First-principles data

β-Si3N4(0001) with 6.0 NH2 and 6.0 NH per nm², reaction B-N-H* + Ti(NMe2)4 → B-N-Ti(NMe2)3* + HNMe2 (next cycle's ligand exchange; following N-H* + BCl3 → N-BCl2* + HCl and then N-BCl2* + NH3 → N-BCl(NH2)* + HCl and then N-BCl(NH2)* + NH3 → N-B(NH2)2* + HCl; the grafted B is bonded to one NH of the surface), 1.50 nm² cell
functional: r²SCAN+rVV10
net change over the step in the simulation cell's out-of-plane dipole (positive outwards, initial surface to final surface, any gas-phase product removed): 0.00 e Å

Ge(100)-(2×1) surface with one OH and one H per dimer (all OH on the same side of the dimer row), etch step (*Ge)2(*GeH)Ge(OH) + H2O(g) + H2O(g) → (*Ge)2Ge(OH)2 + *GeH2 + H2O(g) (H2O breaking the Ge-Ge dimer bond, with a second H2O as the proton's relay), at the Ge coordinated before reaction to one O (1.80 Å) and three Ge (2.44, 2.45, 2.51 Å), the 2.51 Å bond breaking, 1.28 nm² cell
functional: r²SCAN+rVV10
change in perpendicular dipole moment per cell from the starting surface to the end of the step (positive towards the vacuum, any evolved gas removed): 0.01 e Å

Si(100)-(2×1) with a monolayer of hydrogen (one H on every dimerized Si), reaction Si-H* + In(acac)3 → Si-In(acac)2* + Hacac (ligand exchange on a hydrogen-ended surface), slab area 1.18 nm² per cell
functional: r²SCAN+rVV10
remark: crowded by its periodic images
transition-state shift in the cell's outward dipole with respect to the surface before the reaction step: 0.71 e Å
Hirshfeld partial charge of the reacting Si at the TS: 0.02 e
Hirshfeld partial charge of the reacting H at the TS: 0.00 e
Hirshfeld partial charge of the reacting In at the TS: 0.60 e

α-cristobalite SiO2(101) with 4.9 single silanols per nm², reaction Si-O-H* + SiH3(NiPr2) → Si-O-SiH3* + HNiPr2 (next cycle's ligand exchange; following O-H* + SiCl4 → O-SiCl3* + HCl and then O-SiCl3* + H2O → O-SiCl2(OH)* + HCl and then O-SiCl2(OH)* + H2O → O-SiCl(OH)2* + HCl and then O-SiCl(OH)2* + H2O → O-Si(OH)3* + HCl; the grafted Si is bonded to one O of the surface), 1.63 nm² cell
functional: r²SCAN+rVV10
net change over the step in the simulation cell's out-of-plane dipole (positive outwards, initial surface to final surface, any gas-phase product removed): -0.26 e Å

hydroxylated α-Al$_{2}$O$_{3}$(0001) with 15.3 bridging OH per nm², reaction O-H* + (O)2Si(OEt)2* → (O)3Si(OEt)* + EtOH (later ligand exchange; following O-H* + Si(OEt)4 → O-Si(OEt)3* + EtOH and then O-H* + O-Si(OEt)3* → (O)2Si(OEt)2* + EtOH; the grafted Si is bonded to two O of the surface), slab area 1.37 nm² per cell
functional: r²SCAN+rVV10
net change over the step in the simulation cell's out-of-plane dipole (positive outwards, initial surface to final surface, any gas-phase product removed): -0.24 e Å

H-covered AlN(000$\bar{1}$) surface, reaction GaCl(g) + H* → GaHCl* (insertion in a surface bond) at a surface N atom, 3/4 of top-layer atoms capped by H, 1.00 nm² supercell
functional: r²SCAN+rVV10
transition-state shift in the cell's outward dipole with respect to the surface before the reaction step: -0.49 e Å
outward dipole moment change of the cell, from the pre-step surface to the adsorbed products: -0.67 e Å

hydroxylated bixbyite In$_{2}$O$_{3}$(111) with 3.4 bridging OH per nm², etch step *In + *OH + HCl(g) + H2O(g) → *In-Cl + H2O(g) + H2O(g) (HCl turning OH into H2O, with H2O as the proton's relay), supercell cross-section 1.78 nm²
functional: r²SCAN+rVV10
change in perpendicular dipole moment per cell from the starting surface to the end of the step (positive towards the vacuum, any evolved gas removed): -0.33 e Å

chlorine-passivated Si$_{0.5}$Ge$_{0.5}$(100)-2×1 surface with a single Cl bonded to every dimer atom, etch step H(g) → H (on the site's neighbour Ge), with the surface's Si-Ge parted (the first reaction of H• near the Si-Ge back bond of (*Ge)2SiCl2; once the site has reacted with 1 Cl2), near the site: one Ge that starts bonded to Si at 2.37, Si at 2.39, Si at 2.42 and Ge at 2.47 Å, 1.22 nm² cell
functional: r²SCAN+rVV10
remark: includes the strain of a crowded layer; one random arrangement of the alloy; the saddle may be that of another motion
difference in outward supercell dipole between the transition state and the starting surface (TS minus surface): 0.01 e Å
Hirshfeld charge of the reacting Ge in the TS: -0.02 e
Hirshfeld charge of the reacting H in the TS: -0.02 e